Computed values

Compound, Symmetry, System, Method, Remark, Result, experiment
ilmenite-type magnesium metagermanate, -, -, GGA-PBEsol, -, lowest optical phonon at the zone centre (negative if imaginary) 197.1 cm⁻¹, -
MgZn5Se6, P3m1, -, GGA-PBEsol, -, static dielectric constant 9.6, -
Mg3CdO4, Pmmm, +0.75% uniaxial strain along [100], vdW-DF3-opt1, -, volume 10.5 Å³ per atom, -
Pd3Sn, I4/mmm, on the lattice of Ni3Sn, GGA-PBEsol, -, phonon-limited resistivity at 300 K 2.4 μΩ cm, -
AgPt2Cu, Pmmm, -, DFT-LDA, -, volume 14.3 Å³ per atom, -
MnInGaTe4, I-4, -, PBEsol+SOC, not the ground state, "largest spin moment on one atom 4.109 μB; largest orbital moment on one atom, in size 0.038 μB", -
HfMoNiSi2, I-4m2, on the lattice of HfCoNiSi2, r2SCAN+SOC, -, calculated band gap 0.00 eV, -
rutile-type calcium chloride, -, -, HSE, -, calculated smallest direct gap 6.869 eV, "CaCl2 (Pnnm): band gap 10.5 eV (single crystal, XPS and quantum yield)"
ordered Mg0.5Hg0.5Te, P-4m2, -, PET-OMAD-S (machine-learned potential), -, transverse speed of sound in a polycrystal 1.206 km/s; elastic Debye temperature 125.4 K, -
HfPdGe, P-6m2, -, r²SCAN, -, lattice constant a 4.352 Å; lattice constant c 3.072 Å; density 11.78 g/cm³; mean distance to the nearest neighbour 2.657 Å, -
TiPtPd, P4/nmm, -, GGA-PBEsol, doubtful: the cell is unstable against strain in DFT, elastic constant C11 201.7 GPa; elastic constant C12 238.0 GPa; elastic constant C13 164.7 GPa; elastic constant C33 276.5 GPa; elastic constant C44 80.06 GPa, -
ZrPtSn, F-43m, "+3% uniaxial strain along [001], other dimensions held", r²SCAN, -, mean distance to the nearest neighbour 2.791 Å; shortest distance from Zr to its first shell of neighbours 2.791 Å; longest distance from Zr to its first shell of neighbours 2.791 Å, -
ordered Ba0.8Ca0.2S, R-3m, -, r²SCAN, -, electron effective mass 0.45 electron masses, -
Ca6Mg2O, Fm-3m, -, DFT-LDA, -, calculated band gap 0.00 eV, -
15R-zinc sulfide, R3m, +2.4% uniaxial strain along [11-20], HSE, -, calculated band gap 3.34 eV, "unstrained ZnS (cubic, F-43m): band gap 3.68 eV (298 K)"
ZnCuP, P-62m, -, DFT-LDA, -, volume 13.4 Å³ per atom, -
C15b ZrNi5, -, -, HSE, -, magnetic moment 0.34 μB per atom, -
monoclinic Ba2BiSbO6, -, +1% uniaxial strain along [100], GGA-PBEsol, -, lowest optical phonon at the zone centre (negative if imaginary) 41.33 cm⁻¹; mean electronic relative permittivity 5.529; long-wavelength refractive index (mean over directions) 2.351, -
BaPO3, Fm-3m, -, r²SCAN, without LO-TO splitting, highest zone-center phonon 613 cm⁻¹, -
ordered InP0.6As0.4, I-4m2, -, r²SCAN, -, hole mass (harmonic mean over directions) 0.118 m_e, -
NiCuAl, Imma, -, SOGGA, -, formation energy -0.09 eV per atom, -
ordered In0.5Ga0.5N, R-3m, +1.6% biaxial strain in the (10-10) plane, GFN1-xTB (tight binding), -, volume 12.8 Å³ per atom, -
B-vanadium pentoxide, -, +3% shear strain between [001] and [010], HSE, -, calculated band gap 2.65 eV, unstrained V2O5 (Pmmn): band gap 2.1 eV
LaMg6In2, P4/mmm, -, HSE, -, density of states within about 0.2 eV of the Fermi level 0.319 states/eV per atom, -